T-lanthanum cuprate (I4/mmm); r2SCAN linear response, Monte Carlo; Néel point calculated by the linear-response method 259 K [expt.: Néel temperature = 325 K (K2NiF4 type)]
Cr3VS4 (P-1); r2SCAN linear response, Monte Carlo; Néel point calculated by the linear-response method 494 K
Cs3Co2Fe3O10 (P2_12_12); r2SCAN linear response, Monte Carlo; Néel point calculated by the linear-response method 1200 K
RbVF4 (P4/mmm); r2SCAN linear response, Monte Carlo; Néel point calculated by the linear-response method 45 K